Simulation summary

compound	space group	system	functional	remark	surface energy [J/m²]
FrInO2	I-42d, #122	(110) surface plane, 11.2 Å film	PET-MAD-S 1.6 (machine-learned potential)	-	0.8
TaFeRhZn	F-43m, #216	(110) surface plane, 8.5 Å film	GGA-PBEsol	-	2.5
Ga3N2P	Imm2, #44	(100) surface plane, 8.5 Å film	LDA	doubtful: it includes the strain energy of another functional's geometry	1.2
CoNbGe2	P4/nmm	(100) surface, 12.9 Å film	LDA	doubtful: it includes the strain energy of another functional's geometry	2.2
Mn2Pd3Au6	C2/m	(100) surface, 8.6 Å film	WC	doubtful: it includes the strain energy of another functional's geometry	1.8
WCrB	Pnma, #62	(100) surface plane, 8.8 Å film	GGA-PBEsol	-	3.7
BaSi2 (barium disilicide)	C2/m, #12	(010) surface plane, 4.2 Å film	GGA-PBEsol	-	0.7
CdZn2S3	Imm2	(100) surface, 9.7 Å film	PET-MAD-S 1.6 (machine-learned potential)	-	0.5
Ag2Al	P4/nmm, #129	(100) surface plane, 8.6 Å film	r2SCAN+SOC	-	1.0
LaSbO4 (lanthanum orthoantimonate)	C2/c, #15	(001) surface plane, 4.1 Å film	r2SCAN+D4	-	0.9
Cs2Rb2HgBi2	R-3m, #166	(11-20) surface plane, 6.4 Å film	SevenNet-0 (machine-learned potential)	-	0.1
TlMnCl3 (thallium manganese chloride)	Pnma, #62	(001) surface plane, 14.4 Å film	GGA-PBEsol	-	0.1